Calculated properties

* dicesium pentasulfide [#19]: r²SCAN+rVV10 electron DOS effective mass 2.2 m₀, effective density of states in the conduction band at room temperature 8.1e+19 cm^-3, ΔE to next CB 0.00 eV, m_h 6.7 m₀, m_dh* 6.1 m₀, effective valence band density of states (300 K) 3.8e+20 cm^-3
* HgThV₂O₈ [#119]: r²SCAN+SOC spin-splitting energy ΔE (VB) 50 meV, spin splitting Δ_CB 0.00 meV
* Tb₄Fe₃B₆ [#12]: DFT (r2SCAN) incompressibility 102 GPa
* ZrPd₉Al₂ [#123]: DFT (r2SCAN) Zr 4d PDOS per atom integrated over occupied states 2.8, centroid of the occupied Zr 4d PDOS (E_F = 0) -3.03 eV, Pd 4d PDOS per atom integrated over occupied states 9.3, centroid of the occupied Pd 4d PDOS (E_F = 0) -2.87 eV, Al 3p PDOS per atom integrated over occupied states 1.9, centroid of the occupied Al 3p PDOS (E_F = 0) -3.87 eV
* GeTeSe [C2/m]: r²SCAN+rVV10 distance between the nearest germanium and selenium atoms 2.41 Å, distance between the nearest germanium and tellurium atoms 2.62 Å
* NbCrMnAl [#216]: DFT (r2SCAN) incompressibility 175 GPa
* Ti₂VNi₉ [#123]: r²SCAN+SOC m_L(V) with spins along the c direction -0.018 μ_B, m_orb(V) for M ∥ a -0.014 μ_B
* C₁₂H₁₆BrNO₃ [#2]: hybrid DFT (HSE06) calculated direct gap E_g^dir 4.90 eV, calculated band gap with SOC 4.86 eV
* LaTiF₇ [#14]: DFT (r2SCAN) effective mass of electrons 29.00 m₀
* Pb₄MnSb₆S₁₄ [#14]: DFT (r2SCAN) energy separation to the next valence band of the same spin 0.00 eV
* Y4SiPTe2 [P2/m]: r²SCAN+rVV10 absorption cross section per unit volume of a small sphere in water from 400 to 700 nm 13 μm²/μm³, absorption cross section per unit volume of a small sphere in water from 700 to 1350 nm 6.3 μm²/μm³
* TaSb₃O₈ [#1]: DFT (r2SCAN) distance between the nearest tantalum and oxygen atoms 1.88 Å, distance between the nearest antimony and oxygen atoms 1.94 Å
* K2HgZnBr6 [R3]: r²SCAN+rVV10 formation energy from the elements -1.2 eV atom⁻¹
* YAgS₂ [#156]: DFT (r2SCAN) bulk-to-shear modulus ratio 3.92, speed of sound (longitudinal) 4.36 km/s, shear-wave speed c_s 1.90 km/s, mean sound speed 2.15 km/s, θ_D 224 K, minimum lattice thermal conductivity 0.56 W/(m·K)
* Y₂IrGa₆ [#12]: DFT (r2SCAN) Fermi-level DOS including spin-orbit effects 0.38 per eV per atom
* MnSbS₃ [#62]: r²SCAN+rVV10 net magnetic moment μ 0.0 μB/atom
* Li₃AgBr₄ [#31]: r²SCAN+rVV10 calculated direct gap E_g^dir 3.81 eV
* X1-lanthanum oxyorthosilicate: r²SCAN shifted to the HSE06 gap lowest photon energy with direct absorption coefficient α_dir ≥ 1 μm⁻¹ 6.27 eV, calculated absorption onset relative to the band gap 0.18 eV, lowest photon energy with direct absorption coefficient α_dir ≥ 10 μm⁻¹ 6.71 eV, α at 589 nm (direct transitions only) 0.00 per μm, ideal solar cell efficiency η (thickness L = 0.5 μm, direct absorption) 0.0 %
* alpha-tin monoxide: r²SCAN+rVV10 absorption cross section per unit volume of a small sphere in water from 400 to 700 nm 2.9 μm²/μm³, absorption cross section per unit volume of a small sphere in water from 700 to 1350 nm 0.00 μm²/μm³
* Sc₅HfSb₆ [#12]: r²SCAN+rVV10 interband ε_2 at 0.5 eV 6.1, interband ε_2 at 0.75 eV 11, interband ε_2 at 1 eV 11, interband ε_2 at 1.25 eV 11, interband ε_2 at 1.5 eV 13, interband ε_2 at 2 eV 16
* Na₂LiCdF₆ [#14]: DFT (r2SCAN) average QTAIM charge of Na 0.91 e, average QTAIM charge of Li 0.92 e, average QTAIM charge of Cd 1.63 e, average QTAIM charge of F -0.73 e
* YPd₂Au₅ [#55]: DFT (r2SCAN) Y 4d PDOS at E_F (states/eV/Y atom) 0.40, Pd 4d PDOS at E_F (states/eV/Pd atom) 0.17, Au 5d PDOS at E_F (states/eV/Au atom) 0.059
* Nb₂Rh₉Ga [#123]: DFT (r2SCAN) bare intraband plasma frequency ħω_p 4.88 eV, minimum Drude plasma frequency over polarization directions 4.18 eV, lowest plasmon energy 23.59 eV, total solar absorptance of an opaque surface 34 %, daylight transmission at 10 nm thickness 11 %, bandwidth of hyperbolic dispersion 0.00 eV
* EuAg [#62]: DFT (r2SCAN) intraband plasma frequency 3.03 eV, rms Fermi velocity ⟨v_F²⟩^(1/2) 3.82 ×10⁵ m/s, product of electrical resistivity ρ and carrier mean free path λ 23.0 ×10⁻¹⁶ Ω m², lowest Drude plasma frequency 2.79 eV, highest plasma frequency ω_p in any direction 3.34 eV, ρ_0λ along the best axis 18.4 ×10⁻¹⁶ Ω m²
* MoMnAlC [#164]: DFT (r2SCAN) maximum ρλ over the transport axes 270 ×10⁻¹⁶ Ω m²
* C₂₀H₃₂Cl₂CuN₄O₁₂ [#2]: hybrid DFT (HSE06) calculated direct gap E_g^dir 2.66 eV
* C8H11NO3S2 [P-1]: r²SCAN+rVV10 hole mass 2° off the a-axis 1.2 m₀, hole effective mass at 22° from the b axis 7.9 m₀
* K₃PaNp₂O₉ [#164]: hybrid DFT (HSE06) calculated direct gap E_g^dir 2.99 eV
* Er₄OsBr₄ [#15]: r²SCAN+rVV10 shifted to the HSE06 gap index of refraction along b at a wavelength of 589 nm 3.13, index of refraction at 22° to the a-axis for a wavelength of 589 nm 3.37, n(589 nm) at 21° from c 3.56
* C₁₆H₁₄N₄O₃S [#2]: r²SCAN+rVV10 mean atoms-in-molecules (AIM) basin volume for C 10.0 Å^3, mean atoms-in-molecules (AIM) basin volume for H 5.8 Å^3, mean atoms-in-molecules (AIM) basin volume for O 14.8 Å^3, mean atoms-in-molecules (AIM) basin volume for N 13.1 Å^3, mean atoms-in-molecules (AIM) basin volume for S 26.0 Å^3
* Y3Te2S [P-3m1]: r²SCAN+rVV10 Y 4d PDOS per atom integrated over occupied states 2.2, Te 5s PDOS per atom integrated over occupied states 1.6, centroid of the occupied Te 5s PDOS (E_F = 0) -12.87 eV, Te 5p PDOS per atom integrated over occupied states 4.5, centroid of the occupied Te 5p PDOS (E_F = 0) -4.51 eV, S 3p PDOS per atom integrated over occupied states 4.6
* EuNpO₄ [#166]: r²SCAN+U average QTAIM charge of Eu 2.09 e, average QTAIM charge of Np 2.74 e, average QTAIM charge of O -1.21 e